DFT results

| Compound | System | Method | Remark | Result |
|---|---|---|---|---|
| the reaction MoCl5* → MoCl4* + Cl* on Mo(110) precovered with 10.7 NH per nm² | 1.12 nm² cell | r2SCAN+rVV10//rev-vdW-DF2 | the same calculation in rev-vdW-DF2 missed its lab check on clean surfaces' barriers; the barrier may be too high, as the path starts above the reactants' lowest state; the layer rearranges into a higher form than its reference, and a lower one may exist | TS energy vs. gas-phase reactant -2.12 eV |
| HCOOH* dissociation to CHOH* and O* on the PhEt-covered Ru(0001) surface (1.3 PhEt/nm²) | 1.59 nm² cell, PhEt: ethylbenzene | RPBE//rev-vdW-DF2 | any barrier to entering the layer is left out | TS energy vs. gas-phase reactant 0.94 eV |
| reaction Rh(acac)(CO)2* → Rh(CO)2* + acac* on Rh(111) precovered with 10.2 O per nm² | 1.57 nm² cell, acac: acetylacetonate | rev-vdW-DF2 | this method missed its lab check on clean surfaces' barriers; a lower path may have been missed; any barrier to entering the layer is left out | TS energy vs. gas-phase reactant -0.36 eV |
| decomposition of adsorbed Zn(C2H5)2 to adsorbed Zn(C2H5) and adsorbed C2H5 on Ir(111) with 11.6 preadsorbed F atoms per nm² | slab cell with a surface area of 1.03 nm² | rev-vdW-DF2 | this method missed its lab check on clean surfaces' barriers; a reactant or product has no intact minimum; further bonds break past the saddle | TS energy vs. gas-phase reactant -2.74 eV |
| MoO2Cl2(a) → MoOCl2(a) + O(a) on Si-terminated t-MoSi2(112) predosed to a coverage of 4.8 Cl atoms/nm² | slab cell with a surface area of 1.24 nm² | r2SCAN+rVV10//rev-vdW-DF2 | the same calculation in rev-vdW-DF2 missed its lab check on clean surfaces' barriers; the saddle has no imaginary mode on a rigid slab; the surface itself rearranges; the layer rearranges into a higher form than its reference, and a lower one may exist | TS energy vs. gas-phase reactant -2.25 eV; ETS(covered) − ETS(clean), both relative to the gas phase 0.82 eV |